With DFT-LDA, we obtain for Ca2MnO3Br (No. 129) (remark: not the ground state) a magnetization M of 0.57 μB per atom.

With optPBE-vdW, we obtain for Zr4GaB (P4/mcc) an average DOS within approximately ±0.4 eV of the Fermi level of 1.110 states/eV per atom.

Calculations on C10H4Cl5NO2S (P-1) (-1% uniaxial strain along [001]) with HSE06+D3(BJ) yield a calculated minimum direct band gap of 3.342 eV, an energy relative to the unstrained structure of 0.003 meV atom⁻¹ and an axial stress under uniaxial loading (tensile positive) of -0.112 GPa.

Calculations on LuPt2Al2 (No. 129) (uniaxial [110] strain of -2%) with r2SCAN meta-GGA yield a V/N of 17.6 Å^3/atom.

With r2SCAN meta-GGA, we obtain for TiZr8 (P6/mmm) a V/N of 22.4 Å^3/atom.

Calculations on Ag7Ni3 (C2/m) with DFT-LDA yield an average DOS within approximately ±0.2 eV of the Fermi level of 0.756 states/eV per atom.

With MACE-MPA-0 (machine-learned potential), we obtain for Bi2RuAlO6 (No. 148) a Voigt–Reuss–Hill shear modulus of 46.92 GPa, a Young's modulus (Voigt–Reuss–Hill average) of 123.7 GPa, a C11 of 202.8 GPa, a C12 of 125.5 GPa, a C13 of 58.77 GPa and a C33 of 157.9 GPa.

With HSE06+BSE, we obtain for bismuth selenoiodide (No. 11) a median optical transition energy of 3.446 eV.